Calculated properties

Formula	Case	Method	Remark	Result
amorphous InGaZnO4 of low density (5.53 g/cm³)	O atom (bonded to 1 In and 2 Ga; 3.21 Å from the defect) at interstitial H (charge -1; as H on metal; nearest metals In at 1.8 Å, In at 2.1 Å, Zn at 2.9 Å, In at 3.4 Å and In at 3.5 Å)	r²SCAN	not checked against measurements; a learned potential made the glass; usually not the lowest form at this charge; without the cell's charged background, about 0.2 eV higher per unit of positive charge; with the core hole its sign may differ	O 1s binding energy shift in the initial-state approximation, relative to the O mean in the pristine film -0.05 eV; O 1s binding energy shift in the initial-state approximation, relative to the same atom without the defect -0.11 eV
indium zinc oxide (amorphous, 1 In per 3 Zn)	O atom (bonded to 4 Zn; 3.73 Å from the defect) at interstitial H (charge -1; as a hydroxyl; nearest metals Zn at 2.3 Å, Zn at 2.5 Å, Zn at 2.6 Å, In at 2.7 Å and Zn at 3.0 Å)	r²SCAN	not checked against measurements; a learned potential made the glass; it may ionize in a larger cell; metals trap two of the electrons, and in HSE06 such forms are almost never as stable as charge +1; without the cell's charged background, about 0.2 eV higher per unit of positive charge; with the core hole its sign may differ	O 1s binding energy shift in the initial-state approximation, relative to the O mean in the pristine film 0.27 eV; O 1s binding energy shift in the initial-state approximation, relative to the same atom without the defect 0.08 eV
amorphous In-Ga-Zn-O (In:Ga:Zn = 2:2:1)	O atom (bonded to 2 In and 1 Ga; 2.90 Å from the defect) at interstitial H (charge -1; as H on metal; nearest metals Ga at 1.5 Å, Ga at 2.5 Å, In at 2.6 Å, In at 3.0 Å and In at 3.1 Å)	r²SCAN	not checked against measurements; a learned potential made the glass; usually not the lowest form at this charge; includes a lasting rearrangement of the glass; without the cell's charged background, about 0.2 eV higher per unit of positive charge; with the core hole its sign may differ	O 1s binding energy shift in the initial-state approximation, relative to the O mean in the pristine film 0.32 eV; O 1s binding energy shift in the initial-state approximation, relative to the same atom without the defect -0.08 eV
amorphous In-Ga-Zn-O (In:Ga:Zn = 3:2:1)	O atom (bonded to 1 In, 1 Ga and 1 Zn; to 2 In, 1 Ga and 1 Zn without the defect; 2.34 Å from the defect) at an O vacancy holding one H (charge +1; as H on metal; the missing O was bonded to 3 In and 1 Ga; nearest metals Ga at 2.1 Å, In at 2.2 Å, In at 2.3 Å, In at 2.6 Å and Zn at 3.6 Å)	r²SCAN	not checked against measurements; a learned potential made the glass; without the cell's charged background, about 0.2 eV higher per unit of positive charge; with the core hole its sign may differ	O 1s binding energy shift in the initial-state approximation, relative to the O mean in the pristine film -0.21 eV; O 1s binding energy shift in the initial-state approximation, relative to the same atom without the defect 0.17 eV
amorphous In-Ga-Zn-O (In:Ga:Zn = 3:1:1)	O atom (bonded to 2 In, 1 Ga and 1 Zn; 3.59 Å from the defect) at interstitial H (charge +1; as a hydroxyl; nearest metals In at 2.6 Å, In at 2.7 Å, In at 2.8 Å, Ga at 2.8 Å and In at 3.0 Å)	r²SCAN	not checked against measurements; a learned potential made the glass; without the cell's charged background, about 0.2 eV higher per unit of positive charge; with the core hole its sign may differ	O 1s binding energy shift in the initial-state approximation, relative to the O mean in the pristine film 0.71 eV; O 1s binding energy shift in the initial-state approximation, relative to the same atom without the defect 0.07 eV
amorphous In-Ga-Zn-O (In:Ga:Zn = 3:1:2)	O atom (neighbours Ga at 1.82 Å (which has 4 O), Ga at 1.84 Å (4 O), In at 2.27 Å (6 O)), no defects, quench #4	r²SCAN	not checked against measurements; a learned potential made the glass	O 1s binding energy shift in the initial-state approximation, relative to the O mean in the pristine film 0.31 eV
amorphous In-Ga-Zn-O (In:Ga:Zn = 1:3:6)	O atom (bonded to 4 Zn; 2.81 Å from the defect) at an O vacancy holding one H (charge -1; as H on metal; the missing O was bonded to 2 Ga and 2 Zn; nearest metals Ga at 1.8 Å, Ga at 2.2 Å, Zn at 2.4 Å, Zn at 2.6 Å and Zn at 2.9 Å)	r²SCAN	not checked against measurements; a learned potential made the glass; metals trap two of the electrons, and in HSE06 such forms are almost never as stable as charge +1; without the cell's charged background, about 0.2 eV higher per unit of positive charge; with the core hole its sign may differ	O 1s binding energy shift in the initial-state approximation, relative to the O mean in the pristine film -0.55 eV; O 1s binding energy shift in the initial-state approximation, relative to the same atom without the defect 0.03 eV
In2O3 in the amorphous phase	O atom (bonded to 4 In; 3.28 Å from the defect) at an O vacancy (charge +2; the missing O was bonded to 3 In; nearest metals In at 2.2 Å, In at 2.4 Å, In at 2.6 Å, In at 3.2 Å and In at 3.6 Å)	r²SCAN	not checked against measurements; a learned potential made the glass; without the cell's charged background, about 0.2 eV higher per unit of positive charge; with the core hole its sign may differ	O 1s binding energy shift in the initial-state approximation, relative to the O mean in the pristine film 0.28 eV; O 1s binding energy shift in the initial-state approximation, relative to the same atom without the defect 0.13 eV
indium zinc oxide (amorphous, 1 In per 5 Zn)	O atom (bonded to 4 Zn; 3.84 Å from the defect) at interstitial H (charge -1; as H on metal; nearest metals Zn at 1.6 Å, Zn at 1.9 Å, Zn at 2.4 Å, Zn at 2.4 Å and Zn at 2.9 Å)	r²SCAN	not checked against measurements; a learned potential made the glass; usually not the lowest form at this charge; without the cell's charged background, about 0.2 eV higher per unit of positive charge; with the core hole its sign may differ	O 1s binding energy shift in the initial-state approximation, relative to the O mean in the pristine film -0.06 eV; O 1s binding energy shift in the initial-state approximation, relative to the same atom without the defect -0.07 eV
amorphous In-Zn oxide (In:Zn = 1:2)	O atom (bonded to 3 In and 1 Zn; 4.00 Å from the defect) at interstitial H (charge -1; as a hydroxyl; nearest metals Zn at 2.5 Å, Zn at 2.5 Å, Zn at 2.6 Å, Zn at 2.6 Å and In at 2.7 Å)	r²SCAN	not checked against measurements; a learned potential made the glass; it may ionize in a larger cell; metals trap two of the electrons, and in HSE06 such forms are almost never as stable as charge +1; without the cell's charged background, about 0.2 eV higher per unit of positive charge; with the core hole its sign may differ	O 1s binding energy shift in the initial-state approximation, relative to the O mean in the pristine film -0.07 eV; O 1s binding energy shift in the initial-state approximation, relative to the same atom without the defect -0.26 eV
amorphous In-Zn oxide (In:Zn = 5:1)	O atom (bonded to 3 In; 2.66 Å from the defect) at interstitial H (charge +1; as a hydroxyl; nearest metals Zn at 2.6 Å, In at 2.7 Å, Zn at 2.8 Å, In at 2.9 Å and In at 3.2 Å)	r²SCAN	not checked against measurements; a learned potential made the glass; without the cell's charged background, about 0.2 eV higher per unit of positive charge; with the core hole its sign may differ	O 1s binding energy shift in the initial-state approximation, relative to the O mean in the pristine film -0.09 eV; O 1s binding energy shift in the initial-state approximation, relative to the same atom without the defect 0.10 eV
indium zinc oxide (amorphous, 1 In per 1 Zn)	O atom (bonded to 3 In; 3.80 Å from the defect) at an O vacancy holding one H (charge -1; as H on metal; the missing O was bonded to 2 In and 1 Zn; nearest metals In at 1.6 Å, In at 1.8 Å, Zn at 2.3 Å, In at 3.2 Å and In at 3.3 Å)	r²SCAN	not checked against measurements; a learned potential made the glass; the structure isn't a minimum in HSE06; it may ionize in a larger cell; metals trap two of the electrons, and in HSE06 such forms are almost never as stable as charge +1; without the cell's charged background, about 0.2 eV higher per unit of positive charge; with the core hole its sign may differ	O 1s binding energy shift in the initial-state approximation, relative to the O mean in the pristine film -0.33 eV; O 1s binding energy shift in the initial-state approximation, relative to the same atom without the defect -0.14 eV
amorphous In-Ga-Zn-O (In:Ga:Zn = 1:1:2)	O atom (bonded to 2 In and 2 Zn; to 2 In and 1 Zn without the defect; 3.27 Å from the defect) at an O vacancy (charge +2; the missing O was bonded to 1 In, 1 Ga and 2 Zn; nearest metals Zn at 2.4 Å, In at 2.4 Å, Zn at 2.6 Å, Ga at 2.8 Å and Ga at 3.6 Å)	r²SCAN	not checked against measurements; a learned potential made the glass; includes a lasting rearrangement of the glass; without the cell's charged background, about 0.2 eV higher per unit of positive charge; with the core hole its sign may differ	O 1s binding energy shift in the initial-state approximation, relative to the O mean in the pristine film 0.74 eV; O 1s binding energy shift in the initial-state approximation, relative to the same atom without the defect 1.15 eV
amorphous In-Ga-Zn oxide (In:Ga:Zn = 5:1:6)	O atom (of a hydroxyl; neighbours Zn at 2.03 Å (which has 4 O), In at 2.16 Å (5 O); H at 1.018 Å; 1.02 Å from the defect) at interstitial H (charge -1; as a hydroxyl; nearest metals Zn at 2.3 Å, In at 2.6 Å, In at 2.8 Å, Zn at 2.9 Å and In at 2.9 Å)	r²SCAN	not checked against measurements; a learned potential made the glass; it may ionize in a larger cell; metals trap two of the electrons, and in HSE06 such forms are almost never as stable as charge +1; without the cell's charged background, about 0.2 eV higher per unit of positive charge; with the core hole its sign may differ	O 1s binding energy shift in the initial-state approximation, relative to the O mean in the pristine film 0.32 eV; O 1s binding energy shift in the initial-state approximation, relative to the same atom without the defect 0.49 eV